Simulation summary

At the optB88-vdW//rev-vdW-DF2 level, the reaction WHBr* → WH* + Br* on W(110) (remark: this method puts whole depositions too far uphill) shows a reaction energy (each species adsorbed separately) of 0.31 eV.

At the ωB97M-V//ωB97X-D3(BJ) level, gaseous Ti(NMe2)2(OH) (name: bis(dimethylamido)(hydroxo)titanium) (remark: not checked against measurements; a ground state's spin is unsure; spin-contaminated) shows an adiabatic electron affinity of 0.01 eV and an anion vertical detachment energy of 0.29 eV.

According to r²SCAN, an In atom (neighbours O at 2.11, 2.15, 2.15 and 2.24 Å; nearest metal Ga at 3.08 Å; 2.11 Å from the defect) with the most spin in its sphere at an O vacancy (charge +1; the missing O was bonded to 1 In and 3 Ga; nearest metals Ga at 2.1 Å, In at 2.1 Å, Ga at 2.2 Å, Ga at 2.4 Å and Ga at 3.2 Å) in amorphous In-Ga oxide (In:Ga = 1:2) (remark: not checked against measurements; a learned potential made the glass; it may ionize in a larger cell; this method's Ga and In couplings were 30 to 70% too small in two measured radicals; the isotropic part lacks core polarization; this form is never the stable one in HSE06) has an isotropic ¹¹⁵In hyperfine coupling of 4195 MHz, a principal ¹¹⁵In hyperfine value (smallest in size) of 4125 MHz, a principal ¹¹⁵In hyperfine value (middle in size) of 4127 MHz and a principal ¹¹⁵In hyperfine value (largest in size) of 4333 MHz.

At the GGA-PBEsol level, the band of the Ge-Si stretch of SiH3 bonded to Ge (one mode per cell) at the reacting site after the step SiH4(g) → SiH3* + H* (at the two atoms of one dimer (bare Ge and bare Ge)) on H/Si(001)-(2×1) (fully covered apart from the reacting sites) (computational cell 2.4 nm² in area) (remark: the product may have lower forms) shows a mean length of the stretching bonds of 2.374 Å.